First-principles data

Within DFT (r2SCAN), BeGeF4 (P21/m) is found to have a V/N of 13.5 Å³ per atom.
Ba2HgWO6 (Fm-3m) was studied in DFT (r2SCAN), where its net spin moment equals 0.00 Bohr magnetons per atom.
AcMn2Ge2 (I4/mmm) was studied in DFT (r2SCAN), where its net spin moment equals 0.00 Bohr magnetons per atom.
Within DFT (r2SCAN), Be2GaPTe2 (P63mc) is found to have a net spin moment of 0.00 Bohr magnetons per atom.
Within DFT (r2SCAN), Ag(AsF6)F (Imma) is found to have a stabilization energy of the best altermagnetic state over the best non-altermagnetic state of 0.0 meV per magnetic atom, a mean altermagnetic band splitting of 0.013 eV and a largest altermagnetic splitting between spin-up and spin-down bands of 0.13 eV.
LiNiH3 (Pm-3m) was studied in DFT (r2SCAN), where its net spin moment equals 0.00 Bohr magnetons per atom.
CsTl4F5 (I-4) was studied in hybrid DFT (HSE06), where its V/N equals 29.3 Å³ per atom.
Sr3Mn2O6 (R-3m) was studied in r2SCAN+U, where its highest magnetic moment on any atom equals 4.23 μB, its Js equals 0.00 T and its E(lowest non-FM order) − E(FM) equals -62 meV per magnetic atom.
Within hybrid DFT (HSE06), Mg3OsH6 (Cmc21) is found to have a theoretical energy gap of 2.09 eV.
Within DFT (r2SCAN), NpPtBi (F-43m) is found to have a net spin moment of 0.00 Bohr magnetons per atom.
Within hybrid DFT (HSE06), TlLuHgSe3 (Cmcm) is found to have a theoretical minimum direct band gap of 2.18 eV.
Cs3FeO(PO4) (Ama2) was studied in r2SCAN+U, where its ΔHf equals -2.07 eV atom⁻¹.
Within DFT (r2SCAN), Nb6Co16Ge7 (Fm-3m) is found to have a V/N of 12.7 Å³ per atom.
lithium hexafluoroaurate (R-3) was studied in r2SCAN+rVV10, where its ρ_calc equals 5.69 g/cc, its ΔE vs. competing phases equals -128 meV per atom and its cohesive energy per atom equals 3.01 eV atom⁻¹.
Within DD-r2SCANH, Li2BeF4 (P63) is found to have a theoretical energy gap of 14.09 eV.
Sr2FeSbO6 (I4/m) (transition: Néel) was studied in r2SCAN+U fit to orders, Monte Carlo, where its Néel temperature from energy mapping equals 42 K. Experimentally, Sr2FeSbO6 (perovskite) has a Néel temperature of 36 K.